Ag4Zn2SnSiO8 (P1); SevenNet-0 (machine-learned potential); G_H: 17.44 GPa; modulus of elasticity (Hill average): 48.84 GPa; maximum zone-centre phonon frequency ω_max of the modelled cell: 845.4 cm⁻¹; alloy formation enthalpy from the Pc parent compounds Ag₂ZnSiO₄ and Ag₂ZnSnO₄: 6.409 meV/atom; VRH Poisson's ratio: 0.400; longitudinal sound velocity v_l (polycrystalline): 4.185 km/s
Fe₅Mn₂Ni₅ (C2/m, #12); PET-OMat-S (machine-learned potential); G_H: 85.62 GPa; modulus of elasticity (Hill average): 200.7 GPa; maximum zone-centre phonon frequency ω_max of the modelled cell: 272.6 cm⁻¹; VRH Poisson's ratio: 0.172; longitudinal sound velocity v_l (polycrystalline): 5.072 km/s; transverse wave speed c_T in a polycrystalline solid: 3.191 km/s
Al₂Si₂S₅O (Cm, #8); SevenNet-l3i5 (machine-learned potential); G_H: 39.54 GPa; modulus of elasticity (Hill average): 98.87 GPa; maximum zone-centre phonon frequency ω_max of the modelled cell: 660.8 cm⁻¹; alloy formation enthalpy from the P3̄1m parent compounds AlSiO₃ and AlSiS₃: 56.35 meV/atom; VRH Poisson's ratio: 0.250; longitudinal sound velocity v_l (polycrystalline): 6.677 km/s
Al₁₂Co₂Ni (C2/m, #12); PET-OMat-S (machine-learned potential); G_H: 52.58 GPa; modulus of elasticity (Hill average): 133.7 GPa; maximum zone-centre phonon frequency ω_max of the modelled cell: 375.8 cm⁻¹; VRH Poisson's ratio: 0.272; longitudinal sound velocity v_l (polycrystalline): 6.771 km/s; transverse wave speed c_T in a polycrystalline solid: 3.791 km/s
Au₂CuSn₃ (Cmcm, #63); PET-MAD-S 1.6 (machine-learned potential); G_H: 23.14 GPa; modulus of elasticity (Hill average): 63.44 GPa; VRH Poisson's ratio: 0.371
Cd₆S₅Se (C222, #21); HSE06; G_H: 18.36 GPa; modulus of elasticity (Hill average): 49.82 GPa; VRH Poisson's ratio: 0.356; longitudinal sound velocity v_l (polycrystalline): 4.116 km/s; transverse wave speed c_T in a polycrystalline solid: 1.945 km/s; Θ_D (elastic): 219.8 K
ordered CsRb₂Au₃Sb₀.₅As₁.₅ (Pm, #6); PET-MAD-S 1.6 (machine-learned potential); G_H: 7.71 GPa; modulus of elasticity (Hill average): 20.56 GPa; maximum zone-centre phonon frequency ω_max of the modelled cell: 212.3 cm⁻¹; alloy formation enthalpy from the R3̄m parent compounds CsRb₂Au₃Sb₂ and CsRb₂Au₃As₂: 0.503 meV/atom; VRH Poisson's ratio: 0.334; longitudinal sound velocity v_l (polycrystalline): 2.116 km/s
Bi₆TeO₁₂ (R3̄, #148); MACE-MPA-0 (machine-learned potential); G_H: 26.19 GPa; modulus of elasticity (Hill average): 71.34 GPa; elastic stiffness coefficient c11: 107.0 GPa; elastic stiffness coefficient c12: 62.74 GPa; elastic stiffness coefficient c13: 67.67 GPa; elastic stiffness coefficient c33: 194.2 GPa
Ba₂SrO₃ (Immm, #71); rigid-ion Morse (force field); G_H: 32.39 GPa; modulus of elasticity (Hill average): 82.73 GPa; VRH Poisson's ratio: 0.277; longitudinal sound velocity v_l (polycrystalline): 4.248 km/s; transverse wave speed c_T in a polycrystalline solid: 2.359 km/s; Θ_D (elastic): 290.6 K
Au3CuIn (P21/c); PET-MAD-S 1.6 (machine-learned potential); G_H: 11.36 GPa; modulus of elasticity (Hill average): 32.88 GPa; VRH Poisson's ratio: 0.448; longitudinal sound velocity v_l (polycrystalline): 2.847 km/s; transverse wave speed c_T in a polycrystalline solid: 0.878 km/s; Θ_D (elastic): 115.0 K
Sc₂CuAl (P4/mmm, #123); SevenNet-l3i5 (machine-learned potential); G_H: 29.15 GPa; modulus of elasticity (Hill average): 78.67 GPa; elastic stiffness coefficient c11: 122.9 GPa; elastic stiffness coefficient c12: 68.90 GPa; elastic stiffness coefficient c13: 77.62 GPa; elastic stiffness coefficient c33: 94.55 GPa
Fe3Co5Pd2 (P3m1); SevenNet-0 (machine-learned potential); G_H: 20.16 GPa; modulus of elasticity (Hill average): 57.62 GPa; elastic stiffness coefficient c11: 194.4 GPa; elastic stiffness coefficient c12: 114.6 GPa; elastic stiffness coefficient c13: 75.92 GPa; elastic stiffness coefficient c33: 303.1 GPa